DFT results

With hybrid DFT (HSE06), we obtain for Mg3MnSe2Te2 in R3m (remark: not the ground state) a heat of formation of -1.12 eV/atom.
Calculations on Hg5SSeTe3 in R3m (uniaxial [0001] strain of +2%) with DFT (r2SCAN) yield a mean ε_trans of -0.604 %.
Calculations on Ba2LaTaO6 in R-3 with B1WC yield a calculated smallest direct gap of 5.127 eV.
With HSEsol, we obtain for orthorhombic nickel monogermanide (uniaxial [001] strain of +2%) a DOS near E_F (about ±0.2 eV) of 0.205 states/eV per atom, a strain energy per atom of 1.880 meV/atom and a tension-positive uniaxial stress of 2.781 GPa.
With DFT (r2SCAN), we obtain for Ga2AlBAs4 in I-42m a ρ of 4.899 g/cm3, a mean nearest-neighbour distance of 2.244 Å, a lattice parameter a of 5.472 Å, a lattice parameter c of 10.80 Å and a mean distance between the As site and its first-shell neighbors of 2.121 Å.
With rMGGAC, we obtain for diphosphorus triselenide (P2Se3) in P-3m1 (remark: doubtful) an average electron effective mass of 0.14 m_e.
With DFT (r2SCAN), we obtain for La5LuBi2O6 in Cm an average electron effective mass of 1.43 m_e.
Calculations on Cs2SrMgBi2 in P-4m2 with DFT (PBEsol) yield a heat of formation of -0.61 eV/atom.
With DFT-LDA, we obtain for Cs2AcLaSe4 in P2/m a calculated energy band gap of 2.13 eV.
Calculations on InGaAl2P4 in Amm2 with DFT (PBEsol) yield a G_H of 42.74 GPa, a Young's modulus E in the Hill approximation of 108.9 GPa, a ν_VRH of 0.274, an empirical-model Hv of 6.454 GPa and a polycrystalline longitudinal sound velocity of 6.267 km/s.
Calculations on VRuIrGa in F-43m (at a pressure of 3 GPa) with hybrid DFT (HSE06) yield a net magnetic moment μ of 0.25 μB/atom.
Calculations on Al2B in R-3m with hybrid DFT (HSE06) yield a calculated energy band gap of 0.00 eV.
Calculations on nickel monoaluminide (NiAl) in Pmmn (constrained to the NiSi lattice) with TPSS yield a calculated energy band gap of 0.00 eV. Experimentally, unstrained NiAl (CsCl structure, Pm-3m) has a band gap of 0 eV (metallic, no gap).
Calculations on SrNb2Au2 in I4/mmm with vdW-DF3-opt2 yield a DOS near E_F (about ±0.2 eV) of 1.046 states/eV per atom.
Calculations on ferric niobate (FeNbO4) in Pnc2 with BLYP+U (remark: not the ground state) yield a net magnetic moment μ of 0.83 μB/atom.
Calculations on Ge3Se2Te in P21/m with optB86b-vdW (remark: doubtful: it includes the strain energy of another functional's geometry) yield a heat of formation of -0.21 eV/atom.